First-principles data

1. Zn2SnSiP4 in I-4: PBEsol hole eff. mass (directional harmonic avg.) 0.223 m₀, polycrystalline shear modulus in the Voigt-Reuss-Hill approximation 46.40 GPa, modulus of elasticity (Hill average) 117.0 GPa, elastic stiffness constant C11 124.2 GPa, elastic stiffness constant C12 58.98 GPa
2. sodium lithium beryllium arsenide NaLiBe2As2 in P-3m1: PET-OMAD-S (machine-learned potential) E_f -0.40 eV/atom
3. Al3GaO4 in P1: vdW-DF2 cell volume per atom 15.7 Å3/atom
4. tantalum niobium cobalt silicide TaNbCo2Si2 in P-4m2, +1.5% isotropic strain within the (001) plane: r2SCAN cell volume per atom 14.9 Å3/atom